DFT results

amorphous In-Ga oxide (In:Ga = 1:2), O atom (bonded to 1 In and 2 Ga; 1.86 Å from the defect) at interstitial H (charge -1; as a hydroxyl; nearest metals Ga at 2.4 Å, Ga at 2.5 Å, Ga at 2.7 Å, Ga at 2.8 Å and In at 3.2 Å) by r²SCAN (remark: such values missed their lab check; a learned potential made the glass; it may ionize in a larger cell; metals trap two of the electrons, and in HSE06 such forms are almost never as stable as charge +1) -> ¹⁷O quadrupolar coupling constant C_Q -5.35 MHz, electric-field-gradient (EFG) asymmetry η 0.37
bare ZnO(10-10) in the wurtzite structure, ordered monolayer of the thiol C6HF5S (R-SH → RS* + H*, R = pentafluorophenyl, H* on a surface anion), 2.39 × 10¹⁴ molecules/cm², 2 per cell by rev-vdW-DF2 (remark: this kind of calculation missed its lab check; such tilts were far too large) -> average tail tilt angle from the surface normal 52 degrees